crystal & case & method & remark & O 1s XPS binding energy shift (initial-state approximation) referenced to the mean of all O sites in the defect-free film [eV] & change in the atom's initial-state O 1s binding energy on introducing the defect [eV] \\
\hline
amorphous In-Ga-Zn-O (In:Ga:Zn = 3:1:1) & O atom (bonded to 3 In and 1 Zn; 3.56 Å from the defect) at interstitial H (charge -1; as a hydroxyl; nearest metals Zn at 2.5 Å, In at 2.6 Å, In at 2.6 Å, Ga at 2.6 Å and In at 2.9 Å) & DFT-r2SCAN & not checked against measurements; a learned potential made the glass; metals trap two of the electrons, and in HSE06 such forms are almost never as stable as charge +1; includes a lasting rearrangement of the glass; without the cell's charged background, about 0.2 eV higher per unit of positive charge; with the core hole its sign may differ & 0.19 & 0.07 \\